Compound & Space group & Case & Theory & Remark & Result & experimental value \\
\hline
tetradymite-type Sb$_2$SeTe$_2$ & #166 & antimony-site mercury, 1 in 14 & HSE06+D3(BJ) & - & calculated HOMO-LUMO energy gap ΔE$_{HL}$ 0.000 eV & - \\
rhombohedral Mo$_2$W$_5$ & #166 & neutral vacant tungsten site (next to 4 Mo and 4 W), 28-atom cell, W-rich & rMS-RPBEl & doubtful: it includes the strain energy of another functional's geometry & formation enthalpy 3.5 eV & - \\
orthorhombic Sn$_2$Ir$_6$GeB$_6$ & #69 & - & DFT-PBEsol & - & electronic DOS in a window of about ±0.4 eV centered on the Fermi energy 0.330 states/eV per atom; ΔH$_{mix}$ relative to Ir$_2$GeB$_2$ (I4/mmm) and Ir$_2$SnB$_2$ (I4/mmm) 10.28 meV per atom & - \\
rhombohedral AuPd$_2$Ca$_4$ & #166 & - & r2SCAN+SOC & - & electronic DOS in a window of about ±0.2 eV centered on the Fermi energy 0.430 states/eV per atom & - \\
SnPd$_5$Se$_2$ & - & neutral selenium on the tin site in a sheet, 32-atom cell & hybrid DFT (HSE06) & - & calculated HOMO-LUMO energy gap ΔE$_{HL}$ 0.000 eV & - \\
Co2FeSi & Fm-3m & In substituting for Co, 1 in 16 & DFT (r2SCAN) & - & electronic DOS in a window of about ±0.4 eV centered on the Fermi energy 0.516 states/eV per atom; DOS spin polarization near E$_F$ -47.24 %; net magnetic moment of the simulation cell (spin only) 46.4 μ_B; largest local magnetic moment (spin contribution) 3.093 μ_B & - \\
tetragonal Al$_6$PtSr & #123 & platinum-site copper, 1 in 4 & SG4 & - & substitution energy 2.2 eV & - \\
monoclinic CuNaRbP & #11 & - & DFT (r2SCAN) & - & lattice parameter a 6.224 Å; lattice constant b 5.264 Å; unit cell dimension c 6.449 Å & - \\
monoclinic VCsP$_2$S$_7$ & #5 & phosphorus-site germanium, 1 in 6 & SevenNet-l3i5 (machine-learned potential) & - & substitution energy -0.1 eV & - \\
CuHfSi$_2$ & - & (100) film, about 7 Å thick & DFT (r2SCAN) & - & work function 4.4 eV & - \\
LuCoH3 & Cmcm & (100) surface, 3.5 Å film & r2SCAN+rVV10 & - & net magnetic moment μ 0.2 μB/atom & - \\
tetragonal Mo$_2$Nb$_3$ & #139 & molybdenum-site manganese, 1 in 10 & r2SCAN+SOC & - & electronic DOS in a window of about ±0.4 eV centered on the Fermi energy 0.747 states/eV per atom & - \\
monoclinic In$_3$P$_2$Sb & #4 & antimony-site tin, 1 in 4 & hybrid DFT (HSE06) & doubtful & substitution energy 1.0 eV & - \\
orthorhombic AlIn$_2$N$_2$P & #44 & (010) surface plane, 5.0 Å film & PET-OMAD-S (machine-learned potential) & - & specific surface energy 0.3 J/m2 & - \\
orthorhombic Sn$_2$Si$_3$C$_4$Ge & #44 & - & DFT-PBEsol & without LO-TO splitting & maximum zone-center phonon frequency (no LO-TO splitting) 748 1/cm & - \\
tetragonal ZnPdPtSc & #119 & - & DFT (r2SCAN) & - & lattice parameter a 4.133 Å; unit cell dimension c 7.347 Å & - \\
cubic InAg$_2$Y & #225 & (110) surface plane, 7.3 Å film & PET-OMat-S (machine-learned potential) & - & specific surface energy 0.9 J/m2 & - \\
trigonal SbSeCl & #156 & sheet, 3 layers & r2SCAN+D3(BJ) & doubtful & IP 4.4 eV & - \\
rhombohedral ordered GaSe$_{0.5}$S$_{0.5}$ & #160 & neutral selenium on the gallium site (next to 1 Ga and 3 Se), 28-atom cell & rev-vdW-DF2 & - & net magnetic moment of the simulation cell (spin only) 1.071 μ_B; largest local magnetic moment (spin contribution) 0.231 μ_B & - \\
tetragonal AgKSe & #129 & (100) surface plane, 4.4 Å film & MACE-MPA-0+D3(BJ) (machine-learned potential) & - & specific surface energy 0.5 J/m2 & - \\
rhombohedral Ga$_2$Pd$_4$ScMg & #166 & neutral scandium on the palladium site (next to 4 Ga, 3 Mg and 1 Sc), 32-atom cell, from the pure elements & DFT (r2SCAN) & doubtful & formation enthalpy 1.0 eV & - \\
Ga2Al & P4/mmm & neutral Ga-on-Al antisite, 54-atom cell & PBEsol+D3(BJ) & - & electronic DOS in a window of about ±0.4 eV centered on the Fermi energy 0.392 states/eV per atom & - \\
cubic zirconium & #225 & (110) surface plane, 11.0 Å film & EAM (force field) & - & specific surface energy 1.6 J/m2 & Zr (α (hcp), P63/mmc): mean surface energy = 1.9 J/m² \\
RhSi3As2 & P1 & Pd substituting for Rh (site 2 of 2), 1 in 6 & hybrid DFT (HSE06) & - & calculated maximum gap around the Fermi energy 0.303 eV; calculated HOMO-LUMO energy gap ΔE$_{HL}$ 0.000 eV & - \\